Calculated properties

When a Mg–Nb defect pair (MgZr–NbZr) in monoclinic O2Zr [P21/c] (charge -2, spin 1/2, about C1 symmetry, nucleus: Zr with 7 O at 2.06 to 2.28 Å, 3.44 Å from the atom with the most spin) is calculated with r2SCAN on HSE06 geometries (remark: hardly checked against measurements for such a metal; the isotropic part lacks core polarization; in a test radical the isotropic part was over 25% off the all-electron value), the axial ⁹¹Zr hyperfine coupling b (A∥ = a + 2b) is 0.50 MHz.